r2SCAN meta-GGA predicts that O-deficient site (V_O) with added H close to the a-HfO₂/a-SiO₂ interface (2.7 Å deep in a-HfO₂, measured from interface 1) (remark: one site in one model; a metastable level in HSE06; the passivant doesn't stay bonded at the defect; a nearby site is lower; a lower state of another sort isn't counted; the same calculation in HSE06 missed its lab check) has a transition level above valence band of amorphous HfO2 (+3/+2) of 3.17 eV.